Calculated properties

[r2SCAN+rVV10//rev-vdW-DF2] CH3OH(ad) → CH2OH(ad) + H(ad) on Cp/Ru(0001) (Cp precoverage 1.3 × 10¹⁴ cm⁻²), simulation cell of 1.59 nm² in the surface plane (remark: the same calculation in rev-vdW-DF2 missed its lab check on clean surfaces' barriers; the clean surface's cell may differ in width): change in transition-state energy from the clean surface, with both energies relative to the gas = 0.12 eV
[HSE06 ΔSCF on r2SCAN+rVV10 geometries] bare α-Al2O3(0001), W atom (in F4W; bonded to 4 F, and to 3 O of the surface) of the adsorbed product of the step WF5* → WF4* + F* (earlier: WF6 dissociates at its bond to F), coverage 0.73 per nm² (remark: its lab check passed, but had no case like this; its calibration, in a metal, may not carry over; the product may have lower forms; less sure, as electrons probably drifted into a level that the hole pulls down; functionals disagree widely; less sure for a transition metal in a compound): BE(W 4f7/2) relative to E_vac of the surface prior to adsorption (single-line experimental calibration) = 42.63 eV
[r2SCAN+rVV10 on rescaled rev-vdW-DF2 geometries] single hafnium atom substituted into the molybdenum lattice 3.0 Å beneath the (100) face (remark: the same calculation in rev-vdW-DF2 missed its lab check on pure metals): E_sub (Hf replacing Mo, solid Hf and Mo as references) = -0.48 eV, ΔE_seg (this site minus the equivalent site at 4.6 Å depth) = -0.43 eV
[r²SCAN] 4H-SiC (P63mc), vacancy of C next to interstitial H, on the quasi-cubic site of C, net spin 1 μB at charge +2 and 0 μB at charge +1, in a metastable form at charge +2 (remark: one charge is never the lowest (negative U); such energies were too low in their lab check): vertical luminescence energy for conduction-band electron capture, initial defect charge +2 = 1.48 eV, vertical valence-band-to-defect transition energy, initial charge +2 = 1.13 eV